Computed values

SnCdTl₂Te₄ (space group I4̄2m) / HSE / computed least direct gap: 1.13 eV / density: 7.03 g/cm³ / energy above competing phases: -12 meV/atom